a shorted capacitor of polar (Pca21) Hf0.5Zr0.5O2 (001) between Ti-ended TiN(111) electrodes (8 cation planes thick, ordered alloy, at -2% biaxial strain, rock-salt TiN strained to fit the film, abrupt single-domain model, polarization counted from cubic fluorite) was studied in LDA on r2SCAN+rVV10 geometries (remark: not checked against measurements), where its E⊥ in the film (normal to the film plane, negative if opposing P) equals -1.8 MV/cm. Within PBEsol on r2SCAN+rVV10 geometries, a wurtzite GaN(0001) film sandwiched between N-terminated NbN(111) electrodes under short-circuit conditions (8 cation planes thick, rock-salt NbN strained to fit the film, abrupt single-domain model) (remark: not checked against measurements) is found to have an E⊥ in the film (normal to the film plane, negative if opposing P) of -1.9 MV/cm. Within RPBE on r2SCAN+rVV10 geometries, a polar tetragonal (P4mm) PbTiO3(001) slab between the (001) faces of two short-circuited platinum electrodes (9 cation planes thick, ending in PbO, fcc Pt strained to fit the film, abrupt single-domain model) (remark: not checked against measurements; the film is so thin that its interfaces distort its middle) is found to have an E⊥ in the film (normal to the film plane, negative if opposing P) of -1.6 MV/cm. Within LDA on r2SCAN+rVV10 geometries, a polar Pca2_1 Hf0.5Zr0.5O2(001) slab between the (110) faces of two molybdenum electrodes shorted together (8 cation planes thick, ordered alloy, bcc Mo strained to fit the film, abrupt single-domain model, polarization counted from cubic fluorite, with 1/2 O added for each outermost cation at its top interface, polarized away from the top interface) (remark: not checked against measurements) is found to have an E⊥ in the film (normal to the film plane, negative if opposing P) of -0.2 MV/cm. a wurtzite-phase Al0.67Sc0.33N (0001) layer between two grounded Zr-terminated ZrB2 (0001) contacts (8 cation planes thick, ordered alloy with zigzag chains of the rarer cation, AlB2-type ZrB2 strained to fit the film, abrupt single-domain model) was studied in PBEsol on r2SCAN+rVV10 geometries (remark: not checked against measurements; carriers spilled into the film in r2SCAN+rVV10, so barriers and fields reflect a pinned band edge, not the interface), where its E⊥ in the film (normal to the film plane, negative if opposing P) equals 7.6 MV/cm. Within RPBE on r2SCAN+rVV10 geometries, a wurtzite Zn0.67Mg0.33O(0001) film sandwiched between N-terminated NbN(111) electrodes under short-circuit conditions (8 cation planes thick, ordered alloy with zigzag chains of the rarer cation, rock-salt NbN strained to fit the film, abrupt single-domain model) (remark: not checked against measurements; an electrode reconstructed; a band edge is near the Fermi level in r2SCAN+rVV10, so carriers may spill into the film) is found to have an E⊥ in the film (normal to the film plane, negative if opposing P) of 0.9 MV/cm. a polar Pca2_1 Hf0.5Zr0.5O2(111) slab between the (0001) faces of two ruthenium electrodes shorted together (6 cation planes thick, ordered alloy, hcp Ru strained to fit the film, abrupt single-domain model, polarization counted from cubic fluorite, with 1/2 N added for each outermost cation at its top interface, polarized away from the top interface) was studied in TASK on r2SCAN+rVV10 geometries (remark: not checked against measurements), where its E⊥ in the film (normal to the film plane, negative if opposing P) equals -0.8 MV/cm. Within LDA on r2SCAN+rVV10 geometries, a wurtzite-structured Al0.86Sc0.14N(0001) thin film with ruthenium (0001) top and bottom electrodes shorted together (8 cation planes thick, ordered alloy with zigzag chains of the rarer cation, hcp Ru strained to fit the film, abrupt single-domain model) (remark: not checked against measurements) is found to have an E⊥ in the film (normal to the film plane, negative if opposing P) of 1.7 MV/cm. Within RPBE on r2SCAN+rVV10 geometries, a polar tetragonal (P4mm) KNbO3(001) slab between the (001) faces of two short-circuited silver electrodes (17 cation planes thick, ending in NbO2, fcc Ag strained to fit the film, abrupt single-domain model, polarity named as it started) (remark: not checked against measurements; the film lost most of its polarization as it relaxed; sensitive to the k-mesh; carriers spilled into the film in r2SCAN+rVV10, so barriers and fields reflect a pinned band edge, not the interface; rough, as the potential in the film isn't linear) is found to have an E⊥ in the film (normal to the film plane, negative if opposing P) of 0.1 MV/cm. Within r2SCAN+rVV10, a polar tetragonal (P4mm) BaTiO3(001) slab between the (001) faces of two short-circuited platinum electrodes (21 cation planes thick, ending in TiO2, fcc Pt strained to fit the film, abrupt single-domain model) (remark: not checked against measurements; carriers spilled into the film in r2SCAN+rVV10, so barriers and fields reflect a pinned band edge, not the interface) is found to have an E⊥ in the film (normal to the film plane, negative if opposing P) of -1.5 MV/cm. Within TASK on r2SCAN+rVV10 geometries, a polar Pca2_1 Hf0.5Zr0.5O2(001) slab between the (110) faces of two tungsten electrodes shorted together (8 cation planes thick, ordered alloy, bcc W strained to fit the film, abrupt single-domain model, polarization counted from cubic fluorite, with Nb in place of all the outermost cations and 1/2 O added for each outermost cation at its top interface, polarized away from the top interface) (remark: not checked against measurements) is found to have an E⊥ in the film (normal to the film plane, negative if opposing P) of 1.2 MV/cm. a shorted metal-insulator-metal capacitor with IrAl(110) electrodes and a wurtzite AlN(0001) dielectric (8 cation planes thick, CsCl-type IrAl strained to fit the film, abrupt single-domain model) was studied in r2SCAN+rVV10 (remark: not checked against measurements; the electrode is strained by up to 5.8%; sensitive to the k-mesh), where its E⊥ in the film (normal to the film plane, negative if opposing P) equals 0.2 MV/cm.